{"compound": "Rh2Si", "space_group": "Pnma", "system": "r2SCAN structure, axes b < a < c", "method": "r²SCAN with spin–orbit coupling", "ballistic conductance per area (across the (111) plane) [×10¹⁵ S/m²]": 0.488}
{"compound": "Ta2CrB2", "space_group": "P4/mbm", "system": "r2SCAN structure", "method": "r²SCAN with spin–orbit coupling", "ballistic conductance per area (across the (001) plane) [×10¹⁵ S/m²]": 0.270, "ballistic conductance per area (across the (100) plane) [×10¹⁵ S/m²]": 0.198, "ballistic conductance per area (across the (110) plane) [×10¹⁵ S/m²]": 0.204, "ballistic conductance per area (across the (101) plane) [×10¹⁵ S/m²]": 0.267, "ballistic conductance per area (across the (111) plane) [×10¹⁵ S/m²]": 0.262}
{"compound": "Ca3Rh8B6", "space_group": "Fmmm", "system": "r2SCAN structure, axes a < b < c", "method": "HSE06", "ballistic conductance per area (across the (111) plane) [×10¹⁵ S/m²]": 0.314}
{"compound": "V (vanadium metal)", "space_group": "Im-3m", "system": "r²SCAN geometry", "method": "LAK", "ballistic conductance per area (across the (001) plane) [×10¹⁵ S/m²]": 2.11, "ballistic conductance per area (across the (110) plane) [×10¹⁵ S/m²]": 2.02, "ballistic conductance per area (across the (111) plane) [×10¹⁵ S/m²]": 2.03}
{"compound": "BaNi2Ge2", "space_group": "I4/mmm", "system": "r²SCAN geometry", "method": "r2SCAN", "ballistic conductance per area (across the (001) plane) [×10¹⁵ S/m²]": 0.253, "ballistic conductance per area (across the (100) plane) [×10¹⁵ S/m²]": 0.642, "ballistic conductance per area (across the (110) plane) [×10¹⁵ S/m²]": 0.594, "ballistic conductance per area (across the (101) plane) [×10¹⁵ S/m²]": 0.638, "ballistic conductance per area (across the (111) plane) [×10¹⁵ S/m²]": 0.595}
{"compound": "Lu4Ni13C4", "space_group": "Cmmm", "system": "r2SCAN structure, axes c < a < b", "method": "LAK", "ballistic conductance per area (across the (001) plane) [×10¹⁵ S/m²]": 0.254, "ballistic conductance per area (across the (100) plane) [×10¹⁵ S/m²]": 0.270, "ballistic conductance per area (across the (010) plane) [×10¹⁵ S/m²]": 0.324, "ballistic conductance per area (across the (110) plane) [×10¹⁵ S/m²]": 0.321, "ballistic conductance per area (across the (101) plane) [×10¹⁵ S/m²]": 0.261, "ballistic conductance per area (across the (011) plane) [×10¹⁵ S/m²]": 0.276}
{"compound": "IrPdB", "space_group": "Fdd2", "system": "DFT-r2SCAN optimised structure, c0 < a0 < b0", "method": "PBEsol", "ballistic conductance per area (across the (001) plane) [×10¹⁵ S/m²]": 0.505, "ballistic conductance per area (across the (100) plane) [×10¹⁵ S/m²]": 0.493, "ballistic conductance per area (across the (010) plane) [×10¹⁵ S/m²]": 0.337, "ballistic conductance per area (across the (110) plane) [×10¹⁵ S/m²]": 0.450, "ballistic conductance per area (across the (101) plane) [×10¹⁵ S/m²]": 0.490, "ballistic conductance per area (across the (011) plane) [×10¹⁵ S/m²]": 0.470}
{"compound": "Cu5As2", "space_group": "Ibam", "system": "r2SCAN structure, axes c < a < b", "method": "r²SCAN with spin–orbit coupling", "ballistic conductance per area (across the (111) plane) [×10¹⁵ S/m²]": 0.535}
{"compound": "C49 titanium disilicide", "space_group": "Cmcm", "method": "LAK", "remark": "not checked against measurements", "ballistic conductance per area (across the (001) plane) [×10¹⁵ S/m²]": 0.382, "ballistic conductance per area (across the (100) plane) [×10¹⁵ S/m²]": 0.365, "ballistic conductance per area (across the (010) plane) [×10¹⁵ S/m²]": 0.216, "ballistic conductance per area (across the (110) plane) [×10¹⁵ S/m²]": 0.358, "ballistic conductance per area (across the (101) plane) [×10¹⁵ S/m²]": 0.383, "ballistic conductance per area (across the (011) plane) [×10¹⁵ S/m²]": 0.375}
{"compound": "Li3Au", "space_group": "Fm-3m", "system": "r²SCAN geometry", "method": "r²SCAN with spin–orbit coupling", "remark": "the lattice has imaginary phonons at 295 K in one or more functionals", "ballistic conductance per area (across the (001) plane) [×10¹⁵ S/m²]": 0.595, "ballistic conductance per area (across the (110) plane) [×10¹⁵ S/m²]": 0.548, "ballistic conductance per area (across the (111) plane) [×10¹⁵ S/m²]": 0.587}
{"compound": "Lu5Ni2In4", "space_group": "Pbam", "system": "r2SCAN structure, axes c < a < b", "method": "PBEsol", "ballistic conductance per area (across the (111) plane) [×10¹⁵ S/m²]": 0.468}
{"compound": "ScRu3C", "space_group": "Pm-3m", "method": "PBEsol", "remark": "not checked against measurements", "ballistic conductance per area (across the (001) plane) [×10¹⁵ S/m²]": 0.657, "ballistic conductance per area (across the (110) plane) [×10¹⁵ S/m²]": 0.594, "ballistic conductance per area (across the (111) plane) [×10¹⁵ S/m²]": 0.604, "ballistic conductance per area (mean over all planes) [×10¹⁵ S/m²]": 0.616}
{"compound": "MgOs3B4", "space_group": "Cmcm", "system": "structure optimized with r2SCAN, axes chosen so that b > c > a", "method": "HSE06", "ballistic conductance per area (across the (111) plane) [×10¹⁵ S/m²]": 0.434}
{"compound": "Pt5CdAs", "space_group": "P4/mmm", "system": "r²SCAN geometry", "method": "r²SCAN with spin–orbit coupling", "ballistic conductance per area (across the (001) plane) [×10¹⁵ S/m²]": 0.409, "ballistic conductance per area (across the (100) plane) [×10¹⁵ S/m²]": 0.434, "ballistic conductance per area (across the (110) plane) [×10¹⁵ S/m²]": 0.443, "ballistic conductance per area (across the (101) plane) [×10¹⁵ S/m²]": 0.448, "ballistic conductance per area (across the (111) plane) [×10¹⁵ S/m²]": 0.450}
{"compound": "β-LiPb", "space_group": "Pm-3m", "system": "r²SCAN geometry", "method": "PBEsol", "remark": "the lattice has imaginary phonons at 295 K in one or more functionals", "ballistic conductance per area (across the (001) plane) [×10¹⁵ S/m²]": 0.776, "ballistic conductance per area (across the (110) plane) [×10¹⁵ S/m²]": 0.893, "ballistic conductance per area (across the (111) plane) [×10¹⁵ S/m²]": 0.978}
{"compound": "B2 AgCd", "method": "PBEsol", "remark": "not checked against measurements; the lattice has imaginary phonons at 295 K in one or more functionals", "ballistic conductance per area (across the (001) plane) [×10¹⁵ S/m²]": 0.847, "ballistic conductance per area (across the (110) plane) [×10¹⁵ S/m²]": 0.820, "ballistic conductance per area (across the (111) plane) [×10¹⁵ S/m²]": 0.869, "ballistic conductance per area (mean over all planes) [×10¹⁵ S/m²]": 0.842}
{"compound": "ScRhGe", "space_group": "Pnma", "system": "DFT-r2SCAN optimised structure, b0 < a0 < c0", "method": "LAK", "ballistic conductance per area (across the (001) plane) [×10¹⁵ S/m²]": 0.239, "ballistic conductance per area (across the (100) plane) [×10¹⁵ S/m²]": 0.222, "ballistic conductance per area (across the (010) plane) [×10¹⁵ S/m²]": 0.313, "ballistic conductance per area (across the (110) plane) [×10¹⁵ S/m²]": 0.291, "ballistic conductance per area (across the (101) plane) [×10¹⁵ S/m²]": 0.250, "ballistic conductance per area (across the (011) plane) [×10¹⁵ S/m²]": 0.310}
{"compound": "YAu2", "space_group": "I4/mmm", "system": "r²SCAN geometry", "method": "LAK", "ballistic conductance per area (across the (001) plane) [×10¹⁵ S/m²]": 0.511, "ballistic conductance per area (across the (100) plane) [×10¹⁵ S/m²]": 0.438, "ballistic conductance per area (across the (110) plane) [×10¹⁵ S/m²]": 0.451, "ballistic conductance per area (across the (101) plane) [×10¹⁵ S/m²]": 0.463, "ballistic conductance per area (across the (111) plane) [×10¹⁵ S/m²]": 0.461}
{"compound": "La2CCl", "space_group": "R-3m", "system": "r2SCAN structure", "method": "PBEsol", "ballistic conductance per area (across the (0001) plane) [×10¹⁵ S/m²]": 0.192, "ballistic conductance per area (across the (10-10) plane) [×10¹⁵ S/m²]": 0.416, "ballistic conductance per area (across the (11-20) plane) [×10¹⁵ S/m²]": 0.423, "ballistic conductance per area (across the (10-11) plane) [×10¹⁵ S/m²]": 0.412}
{"compound": "Ti2CS", "space_group": "P63/mmc", "system": "r2SCAN structure", "method": "HSE06", "ballistic conductance per area (across the (0001) plane) [×10¹⁵ S/m²]": 0.199, "ballistic conductance per area (across the (10-10) plane) [×10¹⁵ S/m²]": 0.265, "ballistic conductance per area (across the (11-20) plane) [×10¹⁵ S/m²]": 0.268, "ballistic conductance per area (across the (10-11) plane) [×10¹⁵ S/m²]": 0.265}
{"compound": "Mg5Ga2 (pentamagnesium digallide)", "space_group": "Ibam", "system": "DFT-r2SCAN optimised structure, c0 < a0 < b0", "method": "r2SCAN", "ballistic conductance per area (across the (001) plane) [×10¹⁵ S/m²]": 0.475, "ballistic conductance per area (across the (100) plane) [×10¹⁵ S/m²]": 0.449, "ballistic conductance per area (across the (010) plane) [×10¹⁵ S/m²]": 0.486, "ballistic conductance per area (across the (110) plane) [×10¹⁵ S/m²]": 0.475, "ballistic conductance per area (across the (101) plane) [×10¹⁵ S/m²]": 0.478, "ballistic conductance per area (across the (011) plane) [×10¹⁵ S/m²]": 0.476}
{"compound": "BaZnPb", "space_group": "P63/mmc", "system": "r²SCAN geometry", "method": "r²SCAN with spin–orbit coupling", "ballistic conductance per area (across the (0001) plane) [×10¹⁵ S/m²]": 0.0474, "ballistic conductance per area (across the (10-10) plane) [×10¹⁵ S/m²]": 0.0701, "ballistic conductance per area (across the (11-20) plane) [×10¹⁵ S/m²]": 0.0698, "ballistic conductance per area (across the (10-11) plane) [×10¹⁵ S/m²]": 0.0670}
{"compound": "Ba3Hg10In", "space_group": "Immm", "system": "crystal structure from r²SCAN, cell edges a, b, c in order of increasing length", "method": "PBEsol", "ballistic conductance per area (across the (111) plane) [×10¹⁵ S/m²]": 0.283}
{"compound": "NbNiAs2", "space_group": "Pnma", "system": "DFT-r2SCAN optimised structure, b0 < a0 < c0", "method": "LAK", "ballistic conductance per area (across the (001) plane) [×10¹⁵ S/m²]": 0.260, "ballistic conductance per area (across the (100) plane) [×10¹⁵ S/m²]": 0.306, "ballistic conductance per area (across the (010) plane) [×10¹⁵ S/m²]": 0.330, "ballistic conductance per area (across the (110) plane) [×10¹⁵ S/m²]": 0.324, "ballistic conductance per area (across the (101) plane) [×10¹⁵ S/m²]": 0.303, "ballistic conductance per area (across the (011) plane) [×10¹⁵ S/m²]": 0.326}